r²SCAN predicts that the Oᵢ–Fᵢ pair in diamond-cubic germanium (#227) (at the measured lattice, charge +1) has a q_Bader(Ge) averaged over 3 atoms 4.1 Å from the defect center of 0.02 e, a q_Bader(Ge) averaged over 3 atoms 4.2 Å from the defect center of 0.01 e and a q_Bader(Ge) averaged over 2 atoms 4.4 Å from the defect center of 0.02 e.
r²SCAN predicts that a vacancy of Ge in rutile GeO2 (P42/mnm) (charge -4, atom: Ge with 6 O at 1.76 to 2.00 Å, 2.7 Å from the defect) has a QTAIM atomic charge of Ge in the ground state of 2.58 e and a Δq_Bader(Ge) relative to the pristine bulk of 0.00 e.